Simulation summary

Compound  Space group  System  Theory  Remark  Result
rhombohedral K$_{4}$CdCl$_{6}$  R$\bar{3}$c, no. 167  +1.5% isotropic strain within the (0001) plane  MACE-MPA-0 (machine-learned potential)  -  total energy per atom referenced to zero strain 1.331 meV atom⁻¹; average of the two in-plane principal stresses (tension taken as positive) 0.456 GPa
Mn8Co10NiPd  I4/mmm  -1.2% biaxial strain in the (001) plane  PET-OMat-S (machine-learned potential)  -  total energy per atom referenced to zero strain 2.447 meV atom⁻¹; average of the two in-plane principal stresses (tension taken as positive) -2.806 GPa
rhombohedral Nb$_{2}$V$_{3}$Mo  R$\bar{3}$m, no. 166  -3% isotropic strain within the (0001) plane  r2SCAN+SOC  -  total energy per atom referenced to zero strain 26.26 meV atom⁻¹; average of the two in-plane principal stresses (tension taken as positive) -9.130 GPa
trigonal InYAl$_{2}$N$_{4}$  P3m1, no. 156  -3% isotropic strain within the (0001) plane  DFT (PBEsol)  -  total energy per atom referenced to zero strain 20.08 meV atom⁻¹; average of the two in-plane principal stresses (tension taken as positive) -8.315 GPa
Pb4SnSe2Te3  R-3m  +0.75% biaxial strain in the (0001) plane  CHGNet 0.3.0 (machine-learned potential)  -  total energy per atom referenced to zero strain 0.218 meV atom⁻¹; average of the two in-plane principal stresses (tension taken as positive) 0.139 GPa
MgCd2Te3  Cc  +1% uniaxial strain along [010], other dimensions held  MACE-MPA-0 (machine-learned potential)  -  total energy per atom referenced to zero strain 0.577 meV atom⁻¹; σ (uniaxial, tension positive) 0.512 GPa
B20 CrGe  -  -1% isotropic strain within the (001) plane  MACE-MPA-0 (machine-learned potential)  -  total energy per atom referenced to zero strain 2.512 meV atom⁻¹; average of the two in-plane principal stresses (tension taken as positive) -2.963 GPa
InN  -  sheared by +2.25% between the [1$\bar{1}$00] and [11$\bar{2}$0] axes  DFT (PBEsol)  -  total energy per atom referenced to zero strain 1.292 meV atom⁻¹; stress in shear 1.196 GPa
hexagonal KSnAs  P6$_{3}$mc, no. 186  under biaxial strain of +2% in the (10$\bar{1}$0) plane, other dimensions fixed  PET-MAD-S 1.6 (machine-learned potential)  -  total energy per atom referenced to zero strain 4.990 meV atom⁻¹; average of the two in-plane principal stresses (tension taken as positive) 1.192 GPa
orthorhombic CsPbBr$_{3}$  Cmcm, no. 63  uniaxially strained by -1% along [100]  r2SCAN meta-GGA  -  total energy per atom referenced to zero strain 0.287 meV atom⁻¹; σ (uniaxial, tension positive) -0.211 GPa
hexagonal Hf$_{3}$CdC$_{2}$  P6$_{3}$/mmc, no. 194  under biaxial strain of +2.4% in the (11$\bar{2}$0) plane, other dimensions fixed  r2SCAN meta-GGA  doubtful  total energy per atom referenced to zero strain 18.93 meV atom⁻¹
monoclinic TiWNiAl$_{5}$  P2, no. 3  under uniaxial strain of +3% in the [010] direction, other dimensions fixed  PET-OMat-S (machine-learned potential)  -  total energy per atom referenced to zero strain 11.04 meV atom⁻¹; σ (uniaxial, tension positive) 7.558 GPa
monoclinic CaIn$_{2}$SiO$_{6}$  Cc, no. 9  -2.4% isotropic strain within the (001) plane  PET-OMAD-S (machine-learned potential)  -  total energy per atom referenced to zero strain 8.023 meV atom⁻¹; average of the two in-plane principal stresses (tension taken as positive) -3.952 GPa
Sr8AuN4  R-3m, no. 166  under +3.6% shear between [11-20] and [0001]  MACE-MPA-0 (machine-learned potential)  -  total energy per atom referenced to zero strain 1.227 meV atom⁻¹; stress in shear 0.376 GPa
La2TaNbO8  C2  +1.6% biaxial strain in the (100) plane  r2SCAN meta-GGA  -  total energy per atom referenced to zero strain 2.757 meV atom⁻¹; average of the two in-plane principal stresses (tension taken as positive) 1.928 GPa
monoclinic NbW$_{3}$Ni$_{4}$Ge$_{4}$  Pm, no. 6  -0.75% isotropic strain within the (001) plane  SevenNet-l3i5 (machine-learned potential)  -  total energy per atom referenced to zero strain 0.934 meV atom⁻¹; average of the two in-plane principal stresses (tension taken as positive) -1.465 GPa
cubic Rh$_{3}$Co  Pm$\bar{3}$m, no. 221  uniaxially strained by +1.5% along [110]  SevenNet-l3i5 (machine-learned potential)  -  total energy per atom referenced to zero strain 2.423 meV atom⁻¹; σ (uniaxial, tension positive) 3.724 GPa
orthorhombic HfPtGe  Pnma, no. 62  +0.5% isotropic strain within the (010) plane  MACE-MPA-0 (machine-learned potential)  -  total energy per atom referenced to zero strain 0.704 meV atom⁻¹; average of the two in-plane principal stresses (tension taken as positive) 1.303 GPa
orthorhombic LaFeO$_{3}$  Imma, no. 74  +1.6% isotropic strain within the (001) plane  SevenNet-l3i5 (machine-learned potential)  -  total energy per atom referenced to zero strain 4.873 meV atom⁻¹; average of the two in-plane principal stresses (tension taken as positive) 3.830 GPa
corundum-type In$_{2}$S$_{3}$  -  sheared by +1.8% between the [11$\bar{2}$0] and [1$\bar{1}$00] axes  PET-MAD-S 1.6 (machine-learned potential)  -  total energy per atom referenced to zero strain 0.572 meV atom⁻¹; stress in shear 0.476 GPa
orthorhombic Ti$_{6}$W$_{5}$Al  Immm, no. 71  uniaxially strained by +3% along [100]  EAM (force field)  -  total energy per atom referenced to zero strain 10.78 meV atom⁻¹; σ (uniaxial, tension positive) 6.901 GPa
Ag2Sn2SiGeSe8  C2  -1% biaxial strain in the (010) plane  CHGNet 0.3.0 (machine-learned potential)  doubtful: it relaxed to a cell whose proportions differ from the given one's by over 8%  total energy per atom referenced to zero strain 0.184 meV atom⁻¹; average of the two in-plane principal stresses (tension taken as positive) -0.114 GPa
TlSe-type InGaSe2  I4/mcm  +1.2% biaxial strain in the (001) plane  DFT (PBEsol)  -  total energy per atom referenced to zero strain 1.314 meV atom⁻¹; average of the two in-plane principal stresses (tension taken as positive) 0.700 GPa
SnSi5C2  Pmm2  +3.6% shear strain between [010] and [100]  PET-OMAD-S (machine-learned potential)  -  total energy per atom referenced to zero strain 4.412 meV atom⁻¹; stress in shear 2.607 GPa